Computed values

Compound, Symmetry, Case, Method, Remark, Result
AlCuPt2, No. 123, -, DFT-r2SCAN, -, electronic density of states near the Fermi level (within about 0.4 eV) 0.208 states/eV per atom
Cu3Ni, No. 166, -, MS-B86bl, -, electronic density of states near the Fermi level (within about 0.4 eV) 0.626 states/eV per atom
FeZrH, No. 51, -, DFT-PBEsol, -, electronic density of states near the Fermi level (within about 0.4 eV) 0.551 states/eV per atom; spin polarization near EF 17.20 %; VRH shear modulus G 60.94 GPa; VRH Young's modulus 162.2 GPa; maximum atom-resolved spin moment 1.043 μ_B; ν (Hill average) 0.331
YNi3Cu9, P-1, "Mn substituting for Cu (next to 10 Cu, 3 Ni and 1 Y), 1 in 18", r2SCAN+rVV10, -, electronic density of states near the Fermi level (within about 0.4 eV) 0.495 states/eV per atom; spin polarization near EF -8.00 %; total spin magnetic moment of the cell 4.454 μ_B; maximum atom-resolved spin moment 3.896 μ_B
Ti2InN, P63/mmc, "B substituting for N, 1 in 8", DFT (LDA), -, electronic density of states near the Fermi level (within about 0.4 eV) 0.520 states/eV per atom
Al4Ag2Ni, No. 107, "neutral V_Al (next to 4 Ni), 35 atoms/cell", DFT (LDA), -, electronic density of states near the Fermi level (within about 0.4 eV) 0.398 states/eV per atom
Al4CuRuW2, No. 25, "Zn_Al (next to 6 Al, 2 Cu and 4 W), 1 out of 16", TM, "doubtful: the cells may differ in a second way, such as a distortion that only some of them made, so their differences needn't come from the stated change", electronic density of states near the Fermi level (within about 0.4 eV) 0.521 states/eV per atom
beta-Ti3Au, Pm-3n, "Ni substituting for Au, 12.5% Ni", TASK, -, electronic density of states near the Fermi level (within about 0.4 eV) 0.935 states/eV per atom
Ta2BaNaO6, No. 65, "neutral Na_Ta, 30 atoms/cell", DFT-HSE06, -, electronic density of states near the Fermi level (within about 0.4 eV) 0.453 states/eV per atom
Al5BN3As3, P3m1, -, DFT (LDA), -, electronic density of states near the Fermi level (within about 0.4 eV) 0.110 states/eV per atom
Hf4SbAs2P, No. 187, "Bi_Sb, 1 out of 4", DFT-r2SCAN, -, electronic density of states near the Fermi level (within about 0.4 eV) 0.284 states/eV per atom
NiRuY2, No. 225, "neutral V_Ru, 32 atoms/cell", WC, -, electronic density of states near the Fermi level (within about 0.4 eV) 0.617 states/eV per atom
Fe2Gd, No. 227, -, MS-PBEl, -, electronic density of states near the Fermi level (within about 0.4 eV) 0.960 states/eV per atom; spin polarization near EF -44.50 %; maximum atom-resolved spin moment 6.663 μ_B
hexagonal yttrium disilicide, -, "Zn_Si, 1 out of 16", OFR2, -, electronic density of states near the Fermi level (within about 0.4 eV) 0.485 states/eV per atom
Y2Sc4Ge3O2, I4/mmm, "neutral Ge vacancy (9-fold site), 33-atom cell", DFT-r2SCAN, -, electronic density of states near the Fermi level (within about 0.4 eV) 0.557 states/eV per atom
SnGe6Si, No. 8, "neutral V_Ge (site 10 of 12), 48 atoms/cell", optB86b-vdW, -, electronic density of states near the Fermi level (within about 0.4 eV) 0.140 states/eV per atom